Calculations on neutral xenon at an interstitial site in beryllium bromide (BeBr2) [Ibam, No. 72] (supercell of 30 atoms, under beryllium-rich conditions) with PET-OMat-S+D3(BJ) (machine-learned potential) yield a formation enthalpy of 2.3 eV.

Calculations on indium gallium phosphide (In4GaP5) [R3m, No. 160] with PBE yield a C13 of 32.92 GPa, a C33 of 123.5 GPa and a C44 of 29.61 GPa.

With PET-MAD-S 1.6 (machine-learned potential), we obtain for a molybdenum-on-vanadium substitution in zirconium vanadium carbide (Zr3VC4) [Pm-3m, No. 221] (substituted fraction x = 1/4) an energy of substitution of 0.4 eV.

With PBEsol, we obtain for BaSrCd4P4 [C2/m] a ρ of 5.539 g cm⁻³, an average nearest-neighbor distance of 2.722 Å, a cell length a of 16.48 Å, a lattice constant b of 4.344 Å, a c lattice constant of 7.514 Å and a conventional unit cell angle β of 117.1 degrees.

With PBE+D3(BJ), we obtain for BiSrO2Cl (100) [Cmcm, No. 63] (11.4 Å thick layer) a conduction band minimum below the vacuum level of 4.3 eV.

Calculations on neutral iron on the cobalt site in Co-Fe compound CoFe [R-3m, No. 166] (supercell of 32 atoms) with PBE yield an average DOS within approximately ±0.4 eV of the Fermi level of 1.173 states/eV per atom, a degree of spin polarisation around E_F of -44.76 %, a total spin magnetic moment of the cell of 68.03 Bohr magnetons and a maximum spin magnetic moment on a single atom of 2.636 Bohr magnetons.

With PBE, we obtain for Fe2PtPd [I4/mmm] an average DOS within approximately ±0.2 eV of the Fermi level of 0.624 states/eV per atom, an average v_F of 4.521 10⁵ m/s, a degree of spin polarisation around E_F of -44.28 % and a maximum spin magnetic moment on a single atom of 3.030 Bohr magnetons.

Calculations on the (001) surface of K [Im-3m] (7.8 Å film) with r2SCAN+rVV10 yield a work function Φ of 2.1 eV. In experiments on K (Im-3m), the work function is 2.3 eV (approximate).